DFT results

r²SCAN gives Zn2MnSe3 in Cc, No. 9 a compression modulus of 61 GPa.

r²SCAN gives Pd3Bi in Pmma, No. 51 a compression modulus of 138 GPa.

r²SCAN gives Y2TaNi9 in P4/mmm, No. 123 a compression modulus of 157 GPa.

r²SCAN gives Ti8VGe2 in C2/m, No. 12 a compression modulus of 113 GPa.

r2SCAN+rVV10 gives Ni5SnS2 in I4/mmm, No. 139 a compression modulus of 64 GPa.

r2SCAN+U gives SrBiCr2O6 in P1 a compression modulus of 143 GPa.

r²SCAN gives Ba3Sr2In3 in Immm, No. 71 a compression modulus of 19 GPa.

r²SCAN gives La5Co4 in C2/m, No. 12 a compression modulus of 31 GPa.

r²SCAN predicts that shannonite (Pb2O(CO3)) has a compression modulus of 22 GPa.

r²SCAN gives CuMnVS4 in Imma, No. 74 a compression modulus of 93 GPa.

r²SCAN gives Ni2ZnGa2 in P-3m1 a compression modulus of 140 GPa.

r2SCAN+rVV10 gives Ba2MgSb2 in Ibam, No. 72 a compression modulus of 35 GPa.